Task: estimate the r²SCAN shifted to the HSE06 gap result for CdGeIrO₆ in P3̄1c.
Answer: long-wavelength refractive index 2.67, ε∞ 7.11, refractive index n (λ = 589 nm) 3.72, birefringence Δn at long wavelengths 0.449, optical birefringence at 589 nm 1.432 and direct optical absorption onset E_onset at 1 μm⁻¹ 1.75 eV

Q: What does r²SCAN+U shifted to the HSE06 gap give for columbite-type NiV₂O₆?
A: The long-wavelength refractive index is 2.63, the ε∞ is 6.93, the refractive index n (λ = 589 nm) is 2.84, the birefringence Δn at long wavelengths is 0.214, the optical birefringence at 589 nm is 0.277 and the Abbe coefficient is 9.6.